Computed values

At the DFT-PBE level, paraelectric lithium niobate shows a hole mass (harmonic mean over directions) of 1.830 m_e. According to DFT-PBE, YBiSc2O6 (P-6m2) (2 + 2 superlattice) has a hole mass (harmonic mean over directions) of 1.750 m_e. At the RPBE level, ScGaAlBP4 (Pm) (1 + 1 superlattice) (remark: doubtful) shows a hole mass (harmonic mean over directions) of 0.619 m_e. At the optB88-vdW level, Hf1 K1 La1 O6 Ti1 (Pm) (1/1 SL) (remark: doubtful) shows a hole mass (harmonic mean over directions) of 1.380 m_e. At the PBEsol+SOC level, ordered Ga0.5Al0.5P (P-4m2) shows a hole mass (harmonic mean over directions) of 0.271 m_e. At the DFT-PBE level, H2 K1 Na1 O2 (Pm) (remark: doubtful) shows a hole mass (harmonic mean over directions) of 1.921 m_e and a highest zone-centre vibration of the computed cell of 3722 cm⁻¹. At the DFT-PBEsol level, Al2 In2 N6 Sc1 Y1 (P3m1) (1/1 SL) shows a hole mass (harmonic mean over directions) of 0.693 m_e. According to rev-vdW-DF2, Mo1 S2 Te2 W1 (P3m1) has a hole mass (harmonic mean over directions) of 0.941 m_e. At the PBE+D3(BJ) level, In2AlGaSSe3 (P3m1) (1 + 1 superlattice) shows a hole mass (harmonic mean over directions) of 0.249 m_e. At the DFT (LDA) level, Al2AsP (R3m) shows a hole mass (harmonic mean over directions) of 0.279 m_e. At the DFT-PBEsol level, Cd1 Mg1 S4 Zn2 (P3m1) (1/1 SL) shows a hole mass (harmonic mean over directions) of 0.518 m_e. According to GLLB-SC, wurtzite aluminum nitride has a hole mass (harmonic mean over directions) of 0.741 m_e. At the rev-vdW-DF2 level, Ge1 S1 Sn1 Te1 (Pmc21) (remark: doubtful: the gap is so narrow that the bands may be inverted) shows a hole mass (harmonic mean over directions) of 0.187 m_e. At the TPSS level, C3 Si2 Ti1 (P63mc) shows a hole mass (harmonic mean over directions) of 0.800 m_e. At the DFT (LDA) level, In1 P1 S1 Zn1 (R3m) shows a hole mass (harmonic mean over directions) of 0.182 m_e. According to DFT-PBE, Cd3SSeTe (Cm) (remark: doubtful) has a hole mass (harmonic mean over directions) of 0.153 m_e. According to GLLB-SC, wurtzite AlAs (P63mc) has a hole mass (harmonic mean over directions) of 0.319 m_e. According to revPBE, Au1 Na1 O1 Rb2 (P4/mmm) (remark: doubtful) has a hole mass (harmonic mean over directions) of 1.418 m_e. At the DFT-PBEsol level, InGaAsP (Pmm2) (remark: doubtful: the gap is so narrow that the bands may be inverted) shows a hole mass (harmonic mean over directions) of 0.062 m_e. According to PBE+D3, AlGaAs2 (P3m1) (2 + 2 superlattice) has a hole mass (harmonic mean over directions) of 0.180 m_e. According to DFT-PBE, Hf2SiGeO8 (Cmmm) (1 + 1 superlattice) has a hole mass (harmonic mean over directions) of 1.692 m_e. According to r2SCAN+rVV10, Ba1 Ca2 Cl2 N2 Sr1 (R3m) (1/1 SL) (remark: doubtful) has a hole mass (harmonic mean over directions) of 4.118 m_e. At the DFT-PBEsol level, Ag1 In2 Na1 Se4 (I-4) (1/1 SL) shows a hole mass (harmonic mean over directions) of 0.255 m_e. According to DFT-PBEsol, silver niobate (R-3c) has a hole mass (harmonic mean over directions) of 1.571 m_e. At the DFT-PBEsol level, Al1 As1 B2 P2 (I-4m2) shows a hole mass (harmonic mean over directions) of 0.280 m_e. According to DFT-PBEsol, Na2MgGeO4 (C2/m) (remark: doubtful) has a hole mass (harmonic mean over directions) of 1.105 m_e. At the DFT (LDA) level, Bi1 Cl2 O2 Y1 (Pmm2) (3/3 SL) (remark: doubtful) shows a hole mass (harmonic mean over directions) of 1.399 m_e. According to DFT-PBE, rubidium niobate (P4mm) (remark: doubtful) has a hole mass (harmonic mean over directions) of 1.655 m_e. According to LAK, Cu2ScGaO4 (P-3m1) (1 + 1 superlattice) (remark: doubtful) has a hole mass (harmonic mean over directions) of 1.540 m_e. At the PBEsol+D3(BJ) level, Ga2 In1 N3 (Imm2) shows a hole mass (harmonic mean over directions) of 0.190 m_e. At the GFN1-xTB (tight binding) level, C6 Ge1 Hf1 Si4 (P3m1) (1/1 SL) (remark: doubtful) shows a hole mass (harmonic mean over directions) of 1.995 m_e. At the DFT-PBEsol level, chalcopyrite-type zinc germanium phosphide shows a hole mass (harmonic mean over directions) of 0.184 m_e. Experiment gives it a hole mass of 0.5 m_e (260 to 430 K, transport).